Calculated properties

[r2SCAN+rVV10] Ti/Ag(111) (single adatom) (remark: this method missed its lab check on barriers): activation energy for adatom hopping along the easiest direction = 0.026 eV
[LAK on r2SCAN geometries] amorphous InGaZnO4 (cooled at 270 K/ps), In atom (bonded to 6 O; 3.77 Å from the defect) at interstitial H (charge -1; as H on metal; nearest metals Zn at 1.6 Å, Ga at 2.4 Å, Ga at 2.6 Å, Zn at 3.3 Å and Zn at 3.4 Å) (remark: such values missed their lab check, which had only other elements; a learned potential made the glass; usually not the lowest form at this charge; includes a lasting rearrangement of the glass): nuclear quadrupole interaction constant C_Q(¹¹⁵In) = 168 MHz
[PBE0-D3(BJ)//ωB97X-D3(BJ)] gas-phase ion-pair formation e⁻ + InMe(Me-amd) → InMe⁺ + Me-amd⁻ + e⁻, Me-amd: N,N'-dimethylacetamidinato (remark: not checked against measurements): 0 K thermochemical threshold energy = 7.63 eV
[transition-state theory on rev-vdW-DF2//r2SCAN+rVV10] methylated a-SiO₂ slab modeling SiOCH, bearing 2.8 Si-CH₃ groups and 1.4 OH groups per nm², SiH4 adsorbed, 1.45 nm² surface unit cell (remark: not checked against measurements; one patch of a glass that a learned potential made; the slab may have a lower form): kB T² d ln k_des/dT for molecular desorption at 250 °C = 0.18 eV, log10 of the rate constant for non-dissociative desorption in s⁻¹ at 150 °C = 11.7, log10 of the rate constant for non-dissociative desorption in s⁻¹ at 250 °C = 12.1, log10 of the rate constant for non-dissociative desorption in s⁻¹ at 350 °C = 12.4, log10 of the rate constant for non-dissociative desorption in s⁻¹ at 450 °C = 12.5
[r2SCAN meta-GGA] amorphous In-Ga-Zn-O (In:Ga:Zn = 5:1:3), Ga atom (bonded to 4 O; 2.38 Å from the defect) at interstitial H (charge -1; as a hydroxyl; nearest metals Ga at 2.4 Å, In at 2.4 Å, In at 2.7 Å, Ga at 2.9 Å and In at 2.9 Å) (remark: not checked against measurements; a learned potential made the glass; the structure isn't a minimum in HSE06; metals trap two of the electrons, and in HSE06 such forms are almost never as stable as charge +1; includes a lasting rearrangement of the glass; without the cell's charged background, about 0.2 eV higher per unit of positive charge; with the core hole its sign may differ): Ga 1s XPS binding energy shift (initial-state approximation) referenced to the mean of all Ga sites in the defect-free film = 0.03 eV, initial-state Ga 1s core-level binding energy shift relative to the same atom in the defect-free structure = -0.13 eV
[DLPNO-CCSD(T)/CBS//B3LYP-D4 plus ωB97M-V/SMD solvation] aqueous reaction H3PO4 + H6O5Si3 (SMILES O[Si]1(O)O[SiH2]O[SiH2]O1) → Si(OH)2(OP(O)(OH)2)(OSiH2OSiH2OH), 1 M in pure H2O, no dissociation, no explicit solvent waters (remark: checked against only a few measurements): ΔrG(25 °C) = 16.1 kJ mol⁻¹
[ωB97M-V/SMD//B3LYP-D4 with no outer waters] [Ta(C₆H₆O₇)(OH)₃(H₂O)]⁰(aq), distorted octahedral, singlet, ligand bound by 1 alcohol O and 1 carboxyl O, protonated at carboxyl O ×2; ligand, in any protonation state: citrate: Wiberg bond order from Ta to the ligand's alcohol O = 0.71, ligand carboxyl O–Ta Wiberg bond order = 0.49, Ta–hydroxido Wiberg BO = 0.96, Wiberg bond index (WBI) of the Ta–water bond = 0.32
[rev-vdW-DF2] the reaction SiFCH3* → SiCH3* + F* on Si-terminated C54-TiSi2(111) (remark: this method missed its lab check): reaction barrier measured from the adsorbed reactant = 0.76 eV
[r2SCAN+rVV10] C monomer on bare TiN(100): distance to the closest N atom at the energetically most favorable site = 1.32 Å, height above the topmost atom of the clean surface at the most stable adsorption site = 1.08 Å, QTAIM (Bader) charge at the minimum-energy site = -0.22 e, absolute Hirshfeld spin moment of the adatom at its most stable site = 0.00 Bohr magnetons
[optB88-vdW//r2SCAN+rVV10] bare Ru(0001) slab, reaction [C4H11O3P]* + Ru(dmbd)(CO)3 → [C4H11O3P]Ru(dmbd)(CO)2* + CO (Ru(dmbd)(CO)3 = tricarbonyl(2,3-dimethylbutadiene)ruthenium) at a full inhibitor layer of butylphosphonic acid (bound by BuPO3H2 → PC4H10O3* + ½ H2; 5.7 per nm²), less one molecule per cell,, 1.57 nm² surface unit cell (remark: not checked against measurements; a higher saddle may lie on the way; a spectator ligand has slipped on or left its metal; the reference layer relaxed to a lower form): ΔETS (vs. separated reactants) = 2.21 eV, activation energy from the adsorbed state = 2.83 eV
[HSE06 hybrid DFT] orthorhombic hafnium oxide (Pca2₁), Mg interstitial (Mgᵢ), in the energetically most favorable arrangement on its migration route (remark: not checked against measurements): min eig(Pij), elastic dipole tensor, q = +2, EF − E_VBM = 0 (positive for expansion) = 13.4 eV, intermediate principal value of the elastic dipole tensor (positive = expansive) for charge state +2, Fermi level at the VBM = 17.5 eV, highest principal component of the elastic dipole tensor, P_max (charge state +2, Fermi level at the valence band maximum, positive for expansion of the host) = 34.5 eV
[RPBE//r2SCAN+rVV10] F adsorbed on clean Mo(110), coverage 28.6 nm⁻², reaction F(g) → F(surface), surface unit cell of 0.84 nm² (remark: r2SCAN+rVV10 missed its lab check; a rebuilt layer, which a real surface needn't reach): average ΔE of reaction over the coverage range from zero to the present coverage = -4.05 eV
[HSE06 on r2SCAN geometries] cubic zinc telluride (F-43m), shifted antiphase boundary (APB) on the (110) plane, after in-plane rigid-body translation from the ideal configuration (remark: not checked against measurements): planar fault energy = 363 mJ/m²
[rev-vdW-DF2] NH₂/H-terminated AlN(10-10) (one NH₂ on each surface Al, one H on each surface N), band of the symmetric C-H stretch of CH3 bonded to N (one mode per cell) at the reacting site after the step N-H* + Hf(NEtMe)4 → N-Hf(NEtMe)3* + HNEtMe, 0.9 nm² supercell (remark: not checked against measurements; the product may have lower forms): infrared intensity I⊥ (per cell, field perpendicular to the surface plane) = 0.7 km/mol
[HSE06 hybrid DFT] beta-Si3N4 (P63/m), Ge on Si's site next to interstitial H, charge 0, spin 1/2, about Cs symmetry, nucleus: N with 2 Si at 1.72 to 1.73 Å and 1 Ge at 1.88 Å, 1.88 Å from the atom with the most spin, mean of 2 alike (remark: this charge is never the stable one): p contribution to the site's PAW-sphere spin magnetisation = 0.050 electrons
[r2SCAN + T-matrix and Boltzmann transport] 4H-silicon carbide, Na-for-C substitution (NaC), 4H phase, 1×10²⁰ cm⁻³ of off-center Na_C(h) in the +3 charge state, akin to a vacancy-interstitial complex, without electron-phonon scattering, orientationally averaged (remark: this method missed its lab check on dopants that give free carriers): lattice thermal conductivity at 300 K with defect scattering from the mass difference only = 397 W/m·K
[HSE06 hybrid DFT] an O vacancy near the interface of amorphous Hf0.5Zr0.5O2 on amorphous SiO2, 3.1 Å into the amorphous SiO2 from interface 1, at a site bonded to 2 Si (remark: one site in one model; a metastable level; a nearby site is lower; a lower state of another sort isn't counted; not converged with the cell's size; this method missed its lab check): Fermi level above the amorphous Hf₀.₅Zr₀.₅O₂ VBM at which charge states +2 and +1 have equal formation energy = 3.49 eV, conduction band minimum of amorphous Hf₀.₅Zr₀.₅O₂ minus the (+2/+1) charge transition level = 1.82 eV, Fermi level above the amorphous SiO₂ VBM at which charge states +2 and +1 have equal formation energy = 4.24 eV, conduction band minimum of amorphous SiO₂ minus the (+2/+1) charge transition level = 3.23 eV
[r2SCAN+rVV10] amorphous Al₂O₃ surface with an OH density of 7.2 nm⁻², tetrakis(dimethylamido)titanium adsorbed, 1.11 nm² surface unit cell (remark: one patch of a glass that a learned potential made; the slab has a lower form): shortest distance from the molecule's N to the surface's Al = 1.98 Å, shortest distance from the molecule's N to the surface's H = 2.06 Å, percentage elongation of the most stretched Ti-N bond of the adsorbate = 14 %, Bader net charge of the adsorbate = 0.04 e
[TASK on r2SCAN geometries] In2O3 (Ia-3) with W on 3.12% of the In sites (9.5×10²⁰ cm⁻³), periodic array of neutral dopants, site beside 6 O, at the undoped r2SCAN lattice, site symmetry 2, no spin-orbit coupling (remark: not checked against measurements; another form is close in energy, and other methods may prefer it): Fermi energy referenced to the CBM (RBA, dopant-free host, same electron density) = 1.110 eV, DOS at the Fermi level in the rigid-band approximation (undoped host, same electron density) = 1.6e+21 per eV per cm³
[DFT (PBEsol)] rutile polymorph of TiO₂, (110) film at -1% biaxial strain, space group Imma, the ideal rutile cell's axes a ≤ b (remark: the same calculation in r2SCAN+rVV10 missed its lab check; r2SCAN+rVV10 missed a lab check of how strain shifts anatase's soft mode; undoped rutile TiO2 comes out much too soft): soft TO mode frequency for E ∥ a = 97 cm-1, soft phonon frequency for polarization along b = 97 cm-1, soft-mode wavenumber along c = 88 cm-1, soft-mode fraction of the ionic dielectric constant along a = 0.21, soft-mode fraction of the ionic dielectric constant along b = 0.21, soft-mode fraction of the ionic dielectric constant along c = 0.40
[RPBE//rev-vdW-DF2] CH₃NH₂(ads) → CH₃NH(ads) + H(ads) on HfN(100) with mixed Hf/N termination (remark: the program warned about an electronic state; the barrier may be too low, as DFT didn't follow the whole path): reaction barrier measured from the adsorbed reactant = 1.10 eV, apparent activation energy relative to the gas-phase reactant = 0.55 eV
[r2SCAN meta-GGA] a-Ga-Zn-O (cation ratio Ga:Zn = 1:5), Ga atom (with a share of the trapped electrons; neighbours O at 1.89, 1.90 and 1.96 Å; nearest metal Zn at 2.52 Å; 1.57 Å from the defect) at an O vacancy (charge 0; the missing O was bonded to 1 Ga and 2 Zn; nearest metals Ga at 1.6 Å, Zn at 1.7 Å, Zn at 2.4 Å, Zn at 2.8 Å and Zn at 2.8 Å) (remark: not checked against measurements; a learned potential made the glass; with the core hole its sign may differ): Ga 1s XPS binding energy shift (initial-state approximation) referenced to the mean of all Ga sites in the defect-free film = -0.23 eV, initial-state Ga 1s core-level binding energy shift relative to the same atom in the defect-free structure = -0.02 eV
[ωB97M-V/SMD//B3LYP-D4] second transition state in the aqueous cleavage of the Sn-O bond of Sn(OH)3-OIn(OH)2(H2O) (a cluster model of an oxide of In, Ga, Zn or Sn, such as IGZO or ITO) by HF, 3 further explicit waters, etchant at 1 mol/L, a path on which the metal first binds the new group; at this point: Sn-O breaks: Wiberg bond order (WBO) of the tin–oxygen bond to the leaving group = 0.06, partial charge on the central Sn from IAO population analysis = 2.00 e, leaving-oxygen IAO charge = -0.94 e
[RPBE on rescaled rev-vdW-DF2 geometries] substitutional Pt at the Ti site 4.2 Å below the Al-terminated γ-TiAl(110) surface, (hkl) based on the 4-atom cell (remark: the same calculation in rev-vdW-DF2 missed its lab check on pure metals): formation energy of substitutional Pt on the Ti site (referenced to the elemental solids) = -0.88 eV
[a mean-field microkinetic model on rev-vdW-DF2 (worse than guessing on published processes)] thermal ALD of Ir on Ir(111) from Ir(EtCp)(CO)2, then N2H4, doses: 10 Pa for 2 s then 100 Pa for 10 s, with 5 s purges (remark: this model missed its lab check; the precursor already loosens a ligand as it lands; the model has no sink for the precursor's carbon, so any that stays limits growth; rests on which adsorbates are assumed to crowd each other; the precursor may go on decomposing, so the real window may end far lower; the film may be impure): minimum temperature of the ALD window, scanned from 50 to 400 °C = 400 °C
[HSE06 hybrid DFT] silicon, Ag-H pair (Ag_Si–Hᵢ), charge +1, spin 1/2, about C1 symmetry, nucleus: Si with 4 Si at 2.35 to 2.36 Å, 3.75 Å from the atom with the most spin (remark: the isotropic part lacks core polarization): Si-29 contact hyperfine constant = -19.3 MHz, ²⁹Si anisotropic HFCC A_aniso (A∥ = A_iso + 2A_aniso) = -5.00 MHz
[transition-state theory on optB88-vdW//r2SCAN+rVV10] hydroxylated monoclinic ZrO2(-111), with 4.5 bridging OH per nm², reaction O-H* + HfCl4 → O-HfCl3* + HCl, 1.33 nm² cell, gas at 10 Pa (remark: not checked against measurements; with estimated vibrations): Ea,des of the gaseous product at 250 °C (Arrhenius) = 0.50 eV, log10 of the desorption rate constant of the gaseous product in s⁻¹ at 250 °C = 10.4
[a mean-field microkinetic model on RPBE//rev-vdW-DF2 (worse than guessing on published processes)] thermal ALD of RhAl on Al/Rh-terminated RhAl(110) from [RhCl(PF3)2]2, then AlH(CH3)2, doses: 10 Pa for 2 s then 100 Pa for 10 s, with 5 s purges (remark: this model missed its lab check; growth from the precursor alone may be false; self-limited growth, off the film's composition): net growth per cycle (GPC) of Al at 200 °C = 0.00 atoms/nm², net growth per cycle (GPC) of Rh at 200 °C = 18 atoms/nm²
[r2SCAN+rVV10] bulk HfF4 (C2/c), etch reaction HfF4(s) + PEt3(g) → HfF4(PEt3)(g): overall reaction energy per atom removed = 1.66 eV
[ωB97X-D3(BJ)] gaseous AsH2, name: arsenic dihydride: As(center)–H(ligand) distance = 1.521 Å, H–As–H interatomic angle = 91 degrees
[DFT (PBEsol)] wurtzite Al0.67Sc0.33N with Gd on 4.17% of the cation sites, stress-free, one quasi-random Al30Sc16Gd2N48 cell: low-frequency dielectric constant for E ⊥ c, clamped cell = 10.38, static dielectric tensor component ε33 at fixed strain = 14.68
[B2GP-PLYP-D3(BJ)//ωB97X-D3(BJ)] gas-phase bond fission of ReF₃ yielding ReF₂ + F (remark: not checked against measurements): dissociation energy at 0 K = 4.71 eV